formula  space group  system  functional  result
hexagonal Ag6GaSb  P-6m2  -  DFT (PBE)  DOS near EF (about ±0.2 eV) 0.274 states/eV per atom
monoclinic AgCu2Al6  P2/m  -  MS2  DOS near EF (about ±0.2 eV) 0.261 states/eV per atom
orthorhombic ZrAlB4  Pmmm  under biaxial strain of +2% in the (001) plane  DFT (r2SCAN)  DOS near EF (about ±0.2 eV) 0.171 states/eV per atom
tetragonal Sc2YN3  I4/mmm  at the lattice parameters of Sc2InN3  DFT (PBE)  DOS near EF (about ±0.2 eV) 0.025 states/eV per atom
tetragonal WNiAl3  I4mm  external pressure of 10 GPa  DFT (r2SCAN)  DOS near EF (about ±0.2 eV) 0.563 states/eV per atom
Cu2CdHfO4  P-3m1  -  DFT (PBEsol)  DOS near EF (about ±0.2 eV) 0.450 states/eV per atom; maximum spin magnetic moment on a single atom 0.002 μB
tetragonal RuMo4  I4/mmm  external pressure of 1.5 GPa  DFT (PBE)  DOS near EF (about ±0.2 eV) 0.853 states/eV per atom
InGaNSb  P3m1  -  LAK  DOS near EF (about ±0.2 eV) 0.236 states/eV per atom
tetragonal CuSe  P42/mmc  -  DFT (PBE)  DOS near EF (about ±0.2 eV) 0.362 states/eV per atom; mean Fermi speed 7.185 10⁵ m/s
tetragonal Sr2NbTiO6  P4/mmm  -  optB88-vdW  DOS near EF (about ±0.2 eV) 0.200 states/eV per atom
tetragonal LaRhSi3  I4mm  applied [100]–[001] shear of +1.2%  DFT (PBEsol)  DOS near EF (about ±0.2 eV) 0.353 states/eV per atom; E_strain 0.567 meV per atom; tangential stress 0.870 GPa
GaAlNSb  R3m  -  DFT-LDA  DOS near EF (about ±0.2 eV) 0.191 states/eV per atom
L12 MnNi3  Pm-3m  -  DFT (PBEsol)  DOS near EF (about ±0.2 eV) 1.140 states/eV per atom; spin polarisation in the vicinity of the Fermi level 11.64 %; GH 105.3 GPa; Hill-averaged Young's modulus 269.1 GPa; c11 288.1 GPa; c12 159.1 GPa
cubic AuScZn2  Fm-3m  -  DFT (PBEsol)  DOS near EF (about ±0.2 eV) 0.306 states/eV per atom; mean Fermi speed 6.571 10⁵ m/s
trigonal ZrPtS2Se2  P-3m1  at the lattice parameters of TiPtS2Se2  rev-vdW-DF2  DOS near EF (about ±0.2 eV) 0.208 states/eV per atom
monoclinic Pb3GeSn2  Cm  -  RPBE  DOS near EF (about ±0.2 eV) 0.189 states/eV per atom
hexagonal LaCu2  P6/mmm  -  DFT-LDA  DOS near EF (about ±0.2 eV) 0.568 states/eV per atom; mean Fermi speed 5.754 10⁵ m/s
tetragonal LaNi2P2  I4/mmm  -  DFT (r2SCAN)  DOS near EF (about ±0.2 eV) 0.392 states/eV per atom
CuAl  R-3m  -  DFT (PBE)  DOS near EF (about ±0.2 eV) 0.347 states/eV per atom; mean Fermi speed 8.805 10⁵ m/s
hexagonal MoPt  P-6m2  under biaxial strain of -2% in the (0001) plane  DFT (r2SCAN)  DOS near EF (about ±0.2 eV) 0.710 states/eV per atom; mean Fermi speed 6.102 10⁵ m/s
rhombohedral ordered W0.5Mo0.5  R3  under biaxial strain of -1.2% in the (10-10) plane  AM05  DOS near EF (about ±0.2 eV) 0.498 states/eV per atom
orthorhombic HfZrTi3N5  Imm2  -  revPBE  DOS near EF (about ±0.2 eV) 0.386 states/eV per atom
monoclinic TiWGe2Si2  C2  -  DFT-LDA  DOS near EF (about ±0.2 eV) 0.418 states/eV per atom
cubic LiMg2Pt  Fm-3m  under biaxial strain of -0.5% in the (001) plane  DFT (PBE)  DOS near EF (about ±0.2 eV) 0.372 states/eV per atom; mean Fermi speed 8.125 10⁵ m/s; E_strain 0.161 meV per atom; average of the two in-plane principal stresses (tension taken as positive) -0.348 GPa